Calculated properties

We ran r²SCAN+rVV10 on vacancy-compensated Mg-doped Pca2₁ Hf0.5Zr0.5O2, Mg on 6.25% of cation sites and vacancies on 3.12% of O sites ((001) film, -2% epitaxial strain, one Hf15Zr15Mg2O62 SQS supercell) and found that its V per cation is 32.51 Å³, its avg. polar displacement of anions vs. ideal fluorite lattice sites is 0.246 Å and its (σ_xx + σ_yy)/2 with z along the plane normal, tensile positive is -9.3 GPa.

We ran r²SCAN+rVV10 on ZrO2 in space group Pca2₁ (No. 29) (ε_xx = ε_yy = -2% referred to the polar phase's (111) plane, this phase's own lowest-energy orientation) and found that its V per cation is 33.11 Å³ and its (σ_xx + σ_yy)/2 with z along the plane normal, tensile positive is -8.4 GPa.